Compound & System & Theory & Remark & ¹⁷O quadrupolar coupling constant C_Q [MHz] & Quadrupolar asymmetry parameter η$_{Q}$ \\
\hline
amorphous InGaZnO$_{4}$ with a low mass density of 5.24 g cm⁻³ & O atom (bonded to 1 In, 1 Ga and 1 Zn; 2.97 Å from the defect) at an O vacancy holding two H (charge 0; as two H on metals; the missing O was bonded to 1 In, 1 Ga and 1 Zn; nearest metals Ga at 1.7 Å, Zn at 2.0 Å, In at 2.6 Å, Zn at 3.0 Å and In at 3.6 Å) & r2SCAN meta-GGA & such values missed their lab check; a learned potential made the glass; includes a lasting rearrangement of the glass & 4.69 & 0.49 \\